DFT results

r2SCAN-D4//ωB97X-D3(BJ) gives the WCl4(SH)⁺ (rearranged) + Cl + 2e⁻ channel in the electron ionization of gas-phase WCl5(SH) (remark: not checked against measurements) a minimum energy thermochemically required for the reaction at 0 K of 10.10 eV.
transition-state theory on rev-vdW-DF2//r2SCAN+rVV10 (no better than guessing on published processes) gives the initial uptake of tricarbonyl(cycloheptatriene)molybdenum after the inhibitor butanal (100 Pa; a layer with a one-molecule gap in each cell wherever it stays) on bare TiN(100) versus amorphous Al2O3 with 7.2 OH per nm² (precursor at 10 Pa) (remark: this method missed its lab check on sticking probabilities; first steps on ideal surfaces, not a film's selectivity; one patch of a glass that a learned potential made; the limits are for a further step that takes 1 s or no time; the slab has a lower form; this approach missed its lab check on selectivity; uptake on Al2O3 is rough; uptake on TiN(100) is rough) a lower bound of log10 of the TiN(100)-to-Al2O3 uptake-rate ratio at 150 °C of -16.2, a lower bound of log10 of the TiN(100)-to-Al2O3 uptake-rate ratio at 250 °C of -13.2, an upper end of the estimated range of log10 of the TiN(100)-to-Al2O3 uptake rate ratio at 150 °C of -15.0 and an upper end of the estimated range of log10 of the TiN(100)-to-Al2O3 uptake rate ratio at 250 °C of -12.2.